Computed values

Within HSE06 ΔSCF on r²SCAN geometries, a Ga atom (with a share of the trapped electrons; neighbours O at 1.84, 1.84 and 2.00 Å; nearest metal Ga at 2.42 Å; 3.32 Å from the defect) at interstitial H (charge -1; as a hydroxyl; nearest metals Zn at 2.5 Å, Ga at 2.7 Å, In at 2.9 Å, Ga at 3.3 Å and Ga at 3.6 Å) in amorphous InGaZnO4 of low density (5.24 g/cm³) (remark: not checked against measurements; a learned potential made the glass; metals trap two of the electrons, and in HSE06 such forms are almost never as stable as charge +1; includes a lasting rearrangement of the glass; without the cell's charged background, about 0.2 eV higher per unit of positive charge) is found to have a Ga 2p core-level binding energy shift relative to the Ga average in the defect-free film of -0.29 eV. A Ga atom (neighbours O at 1.87, 1.89, 1.93 and 1.94 Å; H at 1.81 Å; nearest metal In at 3.02 Å; 1.81 Å from the defect) at interstitial H (charge -1; as H on metal; nearest metals Ga at 1.8 Å, In at 1.8 Å, Zn at 2.5 Å, In at 2.8 Å and Ga at 2.8 Å) in amorphous In-Ga-Zn oxide (In:Ga:Zn = 4:2:3) was studied in HSE06 ΔSCF on r²SCAN geometries (remark: not checked against measurements; a learned potential made the glass; usually not the lowest form at this charge; without the cell's charged background, about 0.2 eV higher per unit of positive charge), where its Ga 2p core-level binding energy shift relative to the Ga average in the defect-free film equals 0.07 eV. Within r²SCAN ΔSCF, a Ga atom (with a share of the trapped electrons; neighbours O at 1.88, 1.90 and 1.91 Å; nearest metal Ga at 2.49 Å; 3.48 Å from the defect) at interstitial H (charge -1; as a hydroxyl; nearest metals Ga at 2.6 Å, Ga at 2.6 Å, Ga at 2.8 Å, Ga at 2.8 Å and Ga at 2.9 Å) in amorphous Ga2O3 (remark: not checked against measurements; a learned potential made the glass; metals trap two of the electrons, and in HSE06 such forms are almost never as stable as charge +1; without the cell's charged background, about 0.2 eV higher per unit of positive charge) is found to have a Ga 2p core-level binding energy shift relative to the Ga average in the defect-free film of -0.88 eV. A Ga atom (with a share of the trapped electrons; neighbours O at 1.94, 2.00 and 2.02 Å; nearest metal Zn at 2.40 Å; 3.71 Å from the defect) at interstitial H (charge -1; as a hydroxyl; nearest metals Ga at 2.4 Å, Ga at 2.6 Å, Ga at 2.6 Å, Ga at 2.8 Å and Zn at 2.8 Å) in amorphous gallium zinc oxide with an atomic Ga:Zn ratio of 5:1 was studied in HSE06 ΔSCF on r²SCAN geometries (remark: not checked against measurements; a learned potential made the glass; it may ionize in a larger cell; metals trap two of the electrons, and in HSE06 such forms are almost never as stable as charge +1; includes a lasting rearrangement of the glass; without the cell's charged background, about 0.2 eV higher per unit of positive charge), where its Ga 2p core-level binding energy shift relative to the Ga average in the defect-free film equals -1.12 eV. A Ga atom (bonded to 4 As at 2.45 Å; 2.1 Å into the GaAs from the interface) in a stack of Al₀.₂₅Ga₀.₇₅As/GaAs(001) with the Al₀.₂₅Ga₀.₇₅As coherently strained to the substrate was studied in PBEsol ΔSCF on HSE06 geometries (remark: atoms' shifts narrowly missed their lab check; one small model of the interface; the alloy is an ordered stand-in), where its Ga 2p CLS vs. mean BE inside GaAs equals 0.00 eV, its Ga 2p BE shift due to initial-state effects, relative to the average BE inside the GaAs equals 0.00 eV and its screening contribution to the Ga 2p binding energy shift relative to the average in the GaAs interior equals 0.00 eV. A metal with a share of the trapped electrons at an O vacancy (charge 0) in amorphous gallium zinc oxide with an atomic Ga:Zn ratio of 1:1 was studied in LAK ΔSCF on r²SCAN geometries (remark: not checked against measurements; a learned potential made the glass), where its average Ga 2p binding energy shift for 10 sites occupied by Ga, with respect to the Ga average in the defect-free film equals -0.45 eV, its min. ΔBE(Ga 2p) (10 Ga sites, vs. mean Ga BE of the defect-free film) equals -0.67 eV, its highest gallium 2p binding-energy shift among the 10 sites occupied by gallium, with that element's mean in the defect-free film taken as zero equals -0.13 eV, its dispersion (1 s.d.) of gallium 2p core-level shifts among the 10 such sites occupied by gallium equals 0.17 eV, its average Zn 2p binding energy shift for 5 sites occupied by Zn, with respect to the Zn average in the defect-free film equals 0.07 eV and its min. ΔBE(Zn 2p) (5 Zn sites, vs. mean Zn BE of the defect-free film) equals -0.27 eV. Within HSE06 ΔSCF, a Ga atom (bonded to 1 H at 1.83 Å and 4 N at 1.98 to 2.03 Å; bonded to the added H; 6.1 Å into the Al0.25Ga0.75N from the interface at the N face (000-1) of GaN) at interstitial H (charge -1; 5.4 Å into the Al0.25Ga0.75N from the interface at the N face (000-1) of GaN) in a stack of pseudomorphic Al0.25Ga0.75N on GaN(0001) (remark: atoms' shifts narrowly missed their lab check; one small model of the interface; the alloy is an ordered stand-in; includes this model's interface dipole) is found to have an E_B(Ga 2p) − ⟨E_B⟩(Ga 2p inside defect-free GaN) of -0.62 eV. A Ga atom (bonded to 5 O at 1.84 to 2.03 Å; 1.0 Å into the amorphous InGaZnO4 from the interface) in a stack of amorphous InGaZnO₄ with an amorphous HfO₂ overlayer was studied in HSE06 ΔSCF (remark: atoms' shifts narrowly missed their lab check; one small model of the interface), where its Ga 2p binding energy shift relative to the average inside the amorphous InGaZnO₄ equals -0.58 eV. A Ga atom (bonded to 3 N at 1.97 to 2.01 Å; 1.9 Å from the defect's centre; 5.9 Å into the Al0.25Ga0.75N from the interface at the Ga face (0001) of Al0.25Ga0.75N) at an N vacancy (charge 0; spin moment 1 μB; 6.1 Å into the Al0.25Ga0.75N from the interface at the N face (000-1) of Al0.25Ga0.75N) in a stack of Al₂O₃/Al₀.₂₅Ga₀.₇₅N(0001) was studied in PBEsol ΔSCF on HSE06 geometries (remark: atoms' shifts narrowly missed their lab check; one small model of the interface; the glass has partly ordered; the mean of any spin-split line), where its Ga 2p CLS vs. the same atom with the defect absent equals -0.44 eV. A Ga atom (bonded to 3 N at 1.98 to 2.01 Å and 1 Si at 2.52 Å; 0.0 Å from the defect's centre; 0.5 Å into the GaN from the interface at the Ga face (0001) of GaN) at a Ga dangling bond (backed by three N) (charge -1; 0.5 Å into the GaN from the interface at the Ga face (0001) of GaN) in a stack of Si₃N₄ on polar GaN surfaces was studied in PBEsol ΔSCF on HSE06 geometries (remark: atoms' shifts narrowly missed their lab check; one small model of the interface; the defect has rebonded away from its first site), where its E_B(Ga 2p) − ⟨E_B⟩(Ga 2p inside defect-free GaN) equals -0.48 eV, its ΔE_init(Ga 2p) relative to the mean binding energy inside defect-free GaN equals -0.26 eV and its Ga 2p CLS, final-state term (zero at the mean line inside defect-free GaN) equals -0.22 eV. A Ga atom (bonded to 1 H at 1.54 Å and 3 O at 1.87 to 1.92 Å; bonded to the added H; 2.2 Å into the amorphous SiO2 from the interface at the N face (000-1) of GaN) at interstitial H (charge -1; 3.7 Å into the amorphous SiO2 from the interface at the N face (000-1) of GaN) in a stack of SiO2 on the polar faces of GaN was studied in HSE06 ΔSCF (remark: atoms' shifts narrowly missed their lab check; one small model of the interface; includes this model's interface dipole; not converged with the cell's size), where its E_B(Ga 2p) − ⟨E_B⟩(Ga 2p inside defect-free GaN) equals -0.70 eV. Within PBEsol ΔSCF on HSE06 geometries, a Ga atom (bonded to 4 N at 1.94 to 1.95 Å; 6.1 Å into the GaN from the interface at the Ga face (0001) of GaN) in a stack of Al₂O₃/GaN(0001) (remark: atoms' shifts narrowly missed their lab check; one small model of the interface; the glass has partly ordered) is found to have a Ga 2p CLS vs. mean BE inside GaN of 0.00 eV, a Ga 2p BE shift due to initial-state effects, relative to the average BE inside the GaN of 0.00 eV and a screening contribution to the Ga 2p binding energy shift relative to the average in the GaN interior of 0.00 eV. An interstitial hydrogen atom (Hᵢ) in AsGa (charge -1, atom: Ga with 1 H at 1.66 Å and 4 As at 2.44 to 2.91 Å, 1.7 Å from the defect) was studied in HSE06 ΔSCF on r²SCAN geometries (remark: such values missed their lab check, which had only other elements; one k-point can split like atoms by about 0.3 eV), where its Ga 2p core-level shift relative to the perfect crystal equals -0.74 eV. A Ga atom (bonded to 4 O at 1.79 to 1.95 Å; 6.1 Å from the defect's centre; 1.1 Å into the amorphous In3GaZn2O8 from the interface) at an O vacancy with added H (charge +3; 0.3 Å into the amorphous HfO2 from the interface) in a stack of amorphous In₃GaZn₂O₈ with an amorphous HfO₂ overlayer was studied in HSE06 ΔSCF (remark: atoms' shifts narrowly missed their lab check; one small model of the interface; includes a wider rearrangement of the stack; atoms move off their sites; the passivant doesn't stay bonded at the defect), where its Ga 2p core-electron binding energy shift (ΔCEBE), zeroed at the interior average of the amorphous In₃GaZn₂O₈ film without the defect equals 0.55 eV. Within LAK ΔSCF on r²SCAN geometries, a Ga atom (neighbours O at 1.79, 1.82 and 1.83 Å; H at 1.84 Å; nearest metal In at 3.15 Å; 1.84 Å from the defect) at an O vacancy holding one H (charge +1; as H on metal; the missing O was bonded to 2 Ga and 1 Zn; nearest metals Zn at 1.9 Å, Ga at 1.9 Å, Ga at 1.9 Å, Ga at 3.2 Å and Ga at 3.4 Å) in amorphous InGaZnO_x (In/Ga/Zn molar ratio 1/1/4) (remark: not checked against measurements; a learned potential made the glass; without the cell's charged background, about 0.2 eV higher per unit of positive charge) is found to have a Ga 2p core-level binding energy shift relative to the Ga average in the defect-free film of 0.35 eV. A Ga atom (neighbours O at 1.84, 1.87, 1.87, 1.98 and 2.20 Å; nearest metal Ga at 2.96 Å) in amorphous In-Ga-Zn oxide (In:Ga:Zn = 3:1:1) (defect-free, quenched sample 2) was studied in HSE06 ΔSCF on r²SCAN geometries (remark: not checked against measurements; a learned potential made the glass), where its Ga 2p core-level binding energy shift relative to the Ga average in the defect-free film equals 0.12 eV. A Ga atom (neighbours O at 1.82, 1.82, 1.85 and 1.96 Å; nearest metal Ga at 3.17 Å) in amorphous InGaZnO_x (In/Ga/Zn molar ratio 2/2/1) (no defects, quench #5) was studied in r²SCAN ΔSCF (remark: not checked against measurements; a learned potential made the glass), where its Ga 2p core-level binding energy shift relative to the Ga average in the defect-free film equals -0.14 eV. Within HSE06 ΔSCF on r²SCAN geometries, a Ga atom (with a share of the trapped electrons; neighbours O at 1.86, 1.88, 1.98 and 2.05 Å; nearest metal In at 2.70 Å; 3.07 Å from the defect) at an O vacancy holding one H (charge -1; as H on metal; the missing O was bonded to 4 In; nearest metals In at 2.1 Å, In at 2.3 Å, In at 2.3 Å, In at 2.6 Å and Ga at 3.1 Å) in amorphous indium gallium oxide with an atomic In:Ga ratio of 1:1 (remark: not checked against measurements; a learned potential made the glass; it may ionize in a larger cell; metals trap two of the electrons, and in HSE06 such forms are almost never as stable as charge +1; without the cell's charged background, about 0.2 eV higher per unit of positive charge) is found to have a Ga 2p core-level binding energy shift relative to the Ga average in the defect-free film of -0.49 eV. A Ga atom (neighbours O at 1.86, 1.90, 1.94 and 2.10 Å; H at 1.67 Å; nearest metal Ga at 2.99 Å; 1.67 Å from the defect) at an O vacancy holding two H (charge +2; as one H on metal and a hydroxyl; the missing O was bonded to 1 In and 2 Ga; nearest metals Ga at 1.6 Å, Ga at 2.0 Å, In at 2.6 Å, Ga at 3.2 Å and Ga at 3.3 Å) in amorphous InGaZnO_x (In/Ga/Zn molar ratio 1/4/1) was studied in HSE06 ΔSCF on r²SCAN geometries (remark: not checked against measurements; a learned potential made the glass; without the cell's charged background, about 0.2 eV higher per unit of positive charge), where its Ga 2p core-level binding energy shift relative to the Ga average in the defect-free film equals -0.01 eV. Within r²SCAN ΔSCF, the gallium-hydrogen pair (Ga_Al–Hᵢ) in AlN (charge -1, atom: Ga with 4 N at 1.94 to 1.96 Å, part of the defect) (remark: such values missed their lab check, which had only other elements) is found to have a Ga 2p core-level binding energy shift relative to substitutional Ga on the Al site in charge state 0 of -0.44 eV, an initial-state Ga 2p binding-energy shift with respect to the Ga_Al defect with charge 0 of -0.42 eV and a final-state contribution to the Ga 2p core-level shift relative to Ga on the Al site in charge state 0 of -0.02 eV. Within HSE06 ΔSCF on r²SCAN geometries, P on N's site next to a vacancy of N in wurtzite GaN (P63mc) (charge -1, atom: Ga with 2 N at 1.99 Å, 1 P at 2.29 Å and 1 Ga at 2.49 Å, 1.7 Å from the defect) (remark: such values missed their lab check, which had only other elements) is found to have a Ga 2p core-level shift relative to the perfect crystal of -0.95 eV. The gallium-germanium pair (GaSi–GeSi) in alpha-quartz O₂Si (charge -1, atom: Ga with 4 O at 1.81 to 1.83 Å, part of the defect) was studied in HSE06 ΔSCF on r²SCAN geometries (remark: such values missed their lab check, which had only other elements), where its Ga 2p core-level binding energy shift relative to substitutional Ga on the Si site in charge state -1 equals 0.04 eV. A Ga atom (neighbours O at 1.87, 1.91 and 1.92 Å; H at 1.62 Å; nearest metal Zn at 2.88 Å; 1.62 Å from the defect) at an O vacancy holding one H (charge +1; as H on metal; the missing O was bonded to 1 Ga and 3 Zn; nearest metals Ga at 1.7 Å, Zn at 2.1 Å, Zn at 2.1 Å, Zn at 2.3 Å and Ga at 3.0 Å) in amorphous InGaZnO_x (In/Ga/Zn molar ratio 1/3/2) was studied in LAK ΔSCF on r²SCAN geometries (remark: not checked against measurements; a learned potential made the glass; without the cell's charged background, about 0.2 eV higher per unit of positive charge), where its Ga 2p core-level binding energy shift relative to the Ga average in the defect-free film equals 0.51 eV. A Ga atom (neighbours O at 1.84, 1.95, 1.96 and 1.98 Å; H at 1.76 Å; nearest metal In at 2.95 Å; 1.76 Å from the defect) at an O vacancy holding one H (charge +1; as H on metal; the missing O was bonded to 1 In and 2 Ga; nearest metals Ga at 2.1 Å, In at 2.3 Å, Ga at 2.7 Å, Ga at 3.3 Å and In at 3.5 Å) in amorphous indium gallium oxide with an atomic In:Ga ratio of 3:1 was studied in HSE06 ΔSCF on r²SCAN geometries (remark: not checked against measurements; a learned potential made the glass; without the cell's charged background, about 0.2 eV higher per unit of positive charge), where its Ga 2p core-level binding energy shift relative to the Ga average in the defect-free film equals 0.29 eV. A Ga atom (bonded to 5 O at 1.89 to 2.03 Å; 2.1 Å from the defect's centre; 2.5 Å into the amorphous InGa3Zn2O8 from the interface) at an O vacancy (charge 0; 2.5 Å into the amorphous InGa3Zn2O8 from the interface) in a stack of amorphous InGa₃Zn₂O₈ with an amorphous HfO₂ overlayer was studied in PBEsol ΔSCF on HSE06 geometries (remark: atoms' shifts narrowly missed their lab check; one small model of the interface), where its Ga 2p core-electron binding energy shift (ΔCEBE), zeroed at the interior average of the amorphous InGa₃Zn₂O₈ film without the defect equals -0.33 eV, its Ga 2p initial-state shift with respect to the average binding energy in the interior of the amorphous InGa₃Zn₂O₈ without the defect equals -0.03 eV and its Ga 2p binding energy shift arising from final-state effects, relative to the average line inside the amorphous InGa₃Zn₂O₈ in the absence of the defect equals -0.30 eV. Within r²SCAN ΔSCF, a Ga atom (with a share of the trapped electrons; neighbours O at 1.89, 1.95 and 2.02 Å; nearest metal Zn at 2.52 Å; 1.55 Å from the defect) at an O vacancy (charge 0; the missing O was bonded to 1 Ga and 3 Zn; nearest metals Zn at 1.5 Å, Ga at 1.5 Å, Zn at 2.0 Å, Zn at 2.3 Å and Zn at 3.4 Å) in amorphous In-Ga-Zn oxide (In:Ga:Zn = 1:3:6) (remark: not checked against measurements; a learned potential made the glass) is found to have a Ga 2p core-level binding energy shift relative to the Ga average in the defect-free film of -0.19 eV. The nearest metal to an H on metal at interstitial H (charge -1) in amorphous indium gallium oxide with an atomic In:Ga ratio of 1:5 was studied in LAK ΔSCF on r²SCAN geometries (remark: not checked against measurements; a learned potential made the glass; without the cell's charged background, about 0.2 eV higher per unit of positive charge; some sites include a lasting rearrangement of the glass; most sites probably have a lower form), where its average Ga 2p binding energy shift for 8 sites occupied by Ga, with respect to the Ga average in the defect-free film equals -0.50 eV, its min. ΔBE(Ga 2p) (8 Ga sites, vs. mean Ga BE of the defect-free film) equals -0.65 eV and its highest gallium 2p binding-energy shift among the 8 sites occupied by gallium, with that element's mean in the defect-free film taken as zero equals -0.28 eV. A Ga atom (neighbours O at 1.84, 1.86, 1.86 and 1.87 Å; nearest metal In at 2.94 Å) in amorphous InGaZnO_x (In/Ga/Zn molar ratio 2/1/1) (no defects, quench #7) was studied in r²SCAN ΔSCF (remark: not checked against measurements; a learned potential made the glass), where its Ga 2p core-level binding energy shift relative to the Ga average in the defect-free film equals -0.14 eV. Within LAK ΔSCF on r²SCAN geometries, a Ga atom (neighbours O at 1.83, 1.85, 1.88 and 1.88 Å; nearest metal Ga at 2.87 Å; 2.8 Å from the defect) at interstitial H (charge +1; as a hydroxyl; nearest metals Ga at 2.4 Å, In at 2.7 Å, Ga at 2.8 Å, Ga at 3.0 Å and In at 3.2 Å) in amorphous indium gallium oxide with an atomic In:Ga ratio of 2:1 (remark: not checked against measurements; a learned potential made the glass; without the cell's charged background, about 0.2 eV higher per unit of positive charge) is found to have a Ga 2p core-level binding energy shift relative to the Ga average in the defect-free film of 0.11 eV. A Ga atom (neighbours O at 1.84, 1.91, 2.07 and 2.20 Å; H at 1.68 Å; nearest metal Zn at 2.91 Å; 1.68 Å from the defect) at an O vacancy holding one H (charge +1; as H on metal; the missing O was bonded to 1 In, 1 Ga and 1 Zn; nearest metals Ga at 1.8 Å, Zn at 1.9 Å, In at 2.2 Å, In at 3.5 Å and Ga at 3.5 Å) in amorphous InGaZnO_x (In/Ga/Zn molar ratio 2/1/2) was studied in LAK ΔSCF on r²SCAN geometries (remark: not checked against measurements; a learned potential made the glass; without the cell's charged background, about 0.2 eV higher per unit of positive charge), where its Ga 2p core-level binding energy shift relative to the Ga average in the defect-free film equals 0.32 eV. Interstitial H next to interstitial H in CuAu-I ordered InGaAs2 (P-4m2) (In and Ga in alternate (001) planes (the real alloy is mostly random), charge 0, atom: Ga with 4 As at 2.46 to 2.48 Å, 5.1 Å from the defect) was studied in r²SCAN ΔSCF (remark: such values missed their lab check, which had only other elements; one k-point can split like atoms by about 0.3 eV), where its Ga 2p core-level shift relative to the perfect crystal equals -0.04 eV, its initial-state component of the gallium 2p XPS chemical shift, referenced to the defect-free host equals -0.04 eV and its final-state contribution to the Ga 2p core-level shift relative to the perfect crystal equals 0.00 eV. Within LAK ΔSCF on r²SCAN geometries, a Ga atom (with a share of the trapped electrons; neighbours O at 1.89, 1.92 and 1.93 Å; nearest metal Ga at 2.47 Å; 1.39 Å from the defect) at an O vacancy (charge 0; the missing O was bonded to 2 Ga and 1 Zn; nearest metals Ga at 1.4 Å, Ga at 1.4 Å, Zn at 2.1 Å, In at 3.1 Å and Zn at 3.2 Å) in amorphous InGaZnO_x (In/Ga/Zn molar ratio 1/1/2) (remark: not checked against measurements; a learned potential made the glass) is found to have a Ga 2p core-level binding energy shift relative to the Ga average in the defect-free film of 0.11 eV.